BaCu₂InSe₄ (I-42m, no. 121)
functional: N12
mean atomic volume: 24.8 Å^3/atom

Ta₃V₂C₅ (C2/m, no. 12), substitutional germanium impurity at the carbon site (Ge_C) (next to 3 Ta and 3 V), site fraction 1/15
functional: r2SCAN+SOC
remark: doubtful: it includes the strain energy of another functional's geometry
substitutional energy: 3.07 eV

Ti2CoCu (Fm-3m), (110) surface, 4.2 Å film
functional: HSE06
density of states within about 0.2 eV of the Fermi energy: 0.644 states/eV per atom

Rb₃O₄F (I4/mmm, no. 139)
functional: LDA
remark: doubtful: it includes the strain energy of another functional's geometry
formation energy from the elements: -1.42 eV atom⁻¹

Ba₂Cu₃O₅ (Cmmm, no. 65)
functional: HSE06
density of states within about 0.2 eV of the Fermi energy: 0.262 states/eV per atom

PtPd₅Ag₄ (P4/mmm, no. 123)
functional: HSE12s
theoretical energy gap: 0.00 eV

BaPtGaPbGe (Aem2, no. 39)
functional: r2SCAN
calculated density: 9.286 g cm⁻³
average nearest-neighbor distance: 2.740 Å
lattice parameter a: 6.817 Å
unit-cell parameter b: 6.727 Å
lattice constant c: 10.64 Å
average distance between Pb and its 4 nearest neighbours: 2.919 Å

Hf₂IrAl₃ (R-3m, no. 166), neutral hafnium-on-iridium antisite (HfIr), calculated in a cell of 24 atoms
functional: SCAN
density of states within about 0.4 eV of the Fermi energy: 0.696 states/eV per atom